DFT results

When the (100) surface plane of PbS2 in Pnnm, #58 (10.8 Å film) is calculated with GW (G0W0 from r2SCAN), the calculated smallest valence-to-conduction band gap at the same k-point is 1.606 eV. We ran HISS+SOC on AuLaSSrTe2 in Cmcm, #63 and found that its calculated smallest valence-to-conduction band gap at the same k-point is 1.565 eV and its direction-averaged hole mass m_h (harmonic mean) is 0.361 mₑ. When the (100) surface plane of LiNaTe in P4/nmm, #129 (6.7 Å film) is calculated with evGW0@r2SCAN, the calculated smallest valence-to-conduction band gap at the same k-point is 4.114 eV. When the (110) surface plane of pyrite-type N2Si (7.9 Å film) is calculated with DFT-HSE06, the calculated smallest valence-to-conduction band gap at the same k-point is 1.966 eV.